Simulation summary

amorphous InGaZnO4 of low density (5.53 g/cm³), O atom (neighbours Ga at 1.85 Å (which has 3 O), Zn at 2.04 Å (5 O), Zn at 2.06 Å (4 O), Zn at 2.09 Å (4 O); 2.77 Å from the defect) at an O vacancy (charge +1; the missing O was bonded to 2 In and 1 Ga; nearest metals Ga at 1.9 Å, In at 1.9 Å, In at 2.5 Å, Zn at 3.2 Å and In at 3.5 Å) by r2SCAN (remark: not checked against measurements; a learned potential made the glass; this form is never the stable one in HSE06) -> A_iso(¹⁷O) -53.4 MHz, principal ¹⁷O HFCC (smallest in magnitude) -40.0 MHz, ¹⁷O hyperfine coupling Ayy (intermediate-magnitude principal value) -40.3 MHz, ¹⁷O hyperfine tensor eigenvalue of greatest magnitude -80.1 MHz
H diffusing outward at the Cu(110) surface, hydrogen coverage 1.8 nm⁻², from the most favorable site 2.15–4.3 Å beneath the surface to the most favorable one at most 2.15 Å beneath it, neglecting quantum tunneling by rev-vdW-DF2 + harmonic transition-state theory -> log10 k (k in s⁻¹) at 200 °C 8.8, log10 k (k in s⁻¹) at 300 °C 9.5, log10 k (k in s⁻¹) at 400 °C 10.0
a-Si3N4 with 4.3 NH2/nm² and 4.3 NH/nm², reaction [C5H7O2]* + Hf(OtBu)4 → OtBu* + [C5H7O2]Hf(OtBu)3 (Hf(OtBu)4 = tetrakis(tert-butoxo)hafnium) at a full inhibitor layer of acetylacetone (enol) (bound by Hacac + NH2* → C5H7O2* + NH3; 3.4 per nm²), 1.16 nm² surface unit cell by HSE06-D3(BJ)//r2SCAN+rVV10 (remark: not checked against measurements; crowded by its periodic images; from a constrained structure, not a true saddle; its edge-sharing tetrahedra may be unusually reactive; one patch of a glass that a learned potential made; the slab has a lower form) -> reaction barrier from the adsorbed state 7.54 eV
clean Si(001)-2×1, reaction GeH2(g) → GeH2* (addition to dangling bonds; the Ge atom bridges the two sites) at the two atoms of one dimer (bare Ge and bare Ge), 2.36 nm² cell by r2SCAN+rVV10 -> newly formed Ge–Ge bond length in the product (shorter of two) 2.40 angstrom, larger of the two new Ge–Ge bond distances in the product structure 2.44 angstrom
InMe3 adsorbed on 4H-SiC(0001), with one H on each top Si atom, coverage 1.02 per nm², intact by rev-vdW-DF2//r2SCAN+rVV10 (remark: not checked against measurements) -> binding energy to the surface (negative if bound) -0.38 eV
Mo (space group Im-3m), Br trapped at a vacancy, Br next to 14 Mo, including the vacancy's formation, Br taken from HBr with release of H2 by PBEsol on rescaled r2SCAN geometries (remark: not checked against measurements) -> solution energy E_sol excluding zero-point energy 3.20 eV, solution energy including r2SCAN zero-point energy 3.19 eV
H2PO4⁻-induced splitting of Hf(OH)3-OHf(OH)3 (HfO2 model cluster) at its Hf–O bond under aqueous conditions, explicit solvation by 3 further H2O, 1 mol dm⁻³ etchant, mechanism in which the metal first coordinates the new ligand by PBE0-D3(BJ)/SMD//B3LYP-D4 (remark: this method missed its lab check; in ωB97M-V/SMD it lies below a neighboring minimum, so is no barrier from that side; includes the metal's uptake of water; the metal may hold too few waters; forms with a further bridge, which can be much lower, were left out) -> Gibbs free energy of the first transition state (Hf-O bond formation) relative to the separated reactants at 25 °C -53.6 kJ/mol, Gibbs free energy of the second transition state (H transfer) relative to the separated reactants at 25 °C -67.7 kJ/mol
clean alpha-Al2O3 (0001), reaction HfCl3* → HfCl2* + Cl* (further dissociation; following HfCl4 → HfCl3* + Cl*; the grafted Hf is bonded to three O of the surface), surface cell area 1.37 nm² by rev-vdW-DF2//r2SCAN+rVV10 (remark: not checked against measurements; a lower path may exist) -> Ea from the start of the path 2.22 eV, barrier for the reverse reaction 0.85 eV
(Sr, H) co-doped anatase TiO2 (1 Sr_Ti + 2 H_i in 8 f.u.), lowest-energy configuration found, zero stress, space group P2, axes of the ideal anatase cell with a ≤ b by PBEsol on r2SCAN+rVV10 geometries (remark: this method missed its lab check) -> aa component of the electronic dielectric tensor 5.82, ε∞ along b 5.82, ε^∞_cc 5.34
atomic F adsorbed on aminated monoclinic HfO2(001), with 3.8 bridging NH2 and 3.8 bridging OH per nm², adsorbate surface density 0.95 × 10¹⁸ m⁻² by RPBE-D3//r2SCAN+rVV10 (remark: not checked against measurements; the surface is metastable, as it has a lower form; a bond of the surface opens) -> binding energy to the surface (negative if bound) -2.95 eV, E(adsorbate/surface) − E(surface) − ½E(F2) -1.97 eV
wurtzite-type GaN with lanthanum substituted on 33.3% of the cation sites, (0001) film, +1% biaxial strain, one Ga32La16N48 SQS by LDA (remark: not checked against measurements) -> piezoelectrically stiffened longitudinal sound velocity along the c axis 5.61 km s⁻¹
Mg atom adsorbed on free-standing graphene containing a divacancy with 4 N-for-C substitutions around its edge, where the atom settles on the sheet by r2SCAN+rVV10 (remark: this method missed its lab check) -> vertical distance from the sheet midplane 0.05 angstrom